Computed values

DFT-r2SCAN gives an O atom (bonded to 2 In and 2 Zn; 3.30 Å from the defect) at an O vacancy holding two H (charge +2; as one H on metal and a hydroxyl; the missing O was bonded to 3 In and 1 Zn; nearest metals Zn at 1.9 Å, In at 2.2 Å, In at 2.2 Å, In at 2.7 Å and Zn at 3.3 Å) in amorphous In-Zn-O with In:Zn = 1:1 (remark: not checked against measurements; a learned potential made the glass; the structure isn't a minimum in HSE06; without the cell's charged background, about 0.2 eV higher per unit of positive charge; with the core hole its sign may differ) an O 1s binding energy shift in the initial-state approximation, relative to the O mean in the pristine film of 0.17 eV and a change in the atom's initial-state O 1s binding energy on introducing the defect of 0.07 eV.

rev-vdW-DF2 gives one F atom filling a single Co vacancy 4.3 Å beneath the Co/Si-terminated (100) facet of CoSi a vertical position of F above the clean surface's outermost atoms of -4.96 Å, a Δr(F) relative to the lattice site of 0.77 Å, a F–Si NN distance of 1.82 Å, a Bader charge on F of -0.95 e and a Δr_max (host atoms) of 0.16 Å.

HSE06-D3(BJ)//r²SCAN+rVV10 gives the reaction [C6H4N3]* + Ru(tmm)(CO)3 → [C6H4N3]Ru(tmm)(CO)2* + CO (Ru(tmm)(CO)3 = tricarbonyl(trimethylenemethane)ruthenium) at a full inhibitor layer of benzotriazole (bound by benzotriazole + OH* → C6H4N3* + H2O; 2.1 per nm²), less one molecule per cell, on amorphous SiO₂ surface with an OH density of 4.1 nm⁻² (1.45 nm² supercell) (remark: not checked against measurements; a lower path may exist; an unconfirmed saddle; one patch of a glass that a learned potential made; the reference layer relaxed to a lower form; the slab has a lower form) a transition-state level, with the zero of energy at the separated reactants of 1.37 eV and an energy barrier with respect to the adsorbed state of 2.15 eV.

r²SCAN on HSE06 geometries predicts that S on O's site in bixbyite In2O3 (Ia-3) (charge +1, spin 1/2, about C1 symmetry, nucleus: In with 6 O at 2.12 to 2.25 Å, 3.57 Å from the atom with the most spin) (remark: this charge is never the stable one; the isotropic part lacks core polarization) has a Fermi contact hyperfine parameter a of ¹¹⁵In of -51.8 MHz and an axial hyperfine parameter b for indium-115 (with A∥ = a + 2b) of -1.50 MHz.

HSE06 on r²SCAN geometries gives a Zn atom (bonded to 4 O; 3.07 Å from the defect) at interstitial H (charge -1; as H on metal; nearest metals Ga at 1.5 Å, In at 2.3 Å, Zn at 2.5 Å, Zn at 2.5 Å and Zn at 3.1 Å) in amorphous multicomponent oxide with In, Ga and Zn cations in a mole ratio of 1:1:4 (remark: such values missed their lab check; a learned potential made the glass; usually not the lowest form at this charge; includes a lasting rearrangement of the glass) a ⁶⁷Zn quadrupolar coupling constant C_Q of -25.6 MHz.

PBEsol (partly with r²SCAN force constants) + T-matrix and Boltzmann transport gives Mg on Ga's site in β-Ga2O3 (C2/m) (octahedral Ga site, charge -1, no free-carrier scattering, 1e20 defects/cm³, averaged over directions) (remark: the same calculation in r2SCAN missed its lab check on dopants that give free carriers; the defect's scattering is probably a little low; probably a little high, from the phonon mesh) a lattice thermal conductivity suppression (1 − κL/κL,0) at room temperature of 4.3 % and a thermal resistivity increment ΔW (300 K) of 2.6 m K/kW.

HISS predicts that silicon-site phosphorus in zircon-type HfSiO₄ (spin-polarized, total moment 0 μB at charge state +1 and 1 μB at charge state 0) (remark: one charge is never the lowest (negative U); such values missed their lab check) has a reorganisation energy λ for q = +1, starting at the q = 0 equilibrium geometry of 3.39 eV, a Huang–Rhys factor in charge state +1, starting from the geometry of charge state 0 of 69, an accepting-mode phonon energy ħΩ for charge state +1, along the +1/0 configuration coordinate of 47 meV, an accepting-mode phonon energy ħΩ for charge state 0, along the +1/0 configuration coordinate of 48 meV and an emission linewidth at 0 K for hole capture by the 0 charge state of 0.90 eV.

DFT-PBEsol predicts that Cl located at the Σ5 (001) twist grain boundary of fcc Ir (A = 0.74 nm² per solute) (remark: the same calculation in r2SCAN missed its lab check) has a ΔE_seg for the most stable segregation site, bulk Ir substitutional reference (negative = attractive) of -1.90 eV.